HSEsol predicts that orthorhombic Ti5C4O (#71) has a computed band gap of 0.00 eV.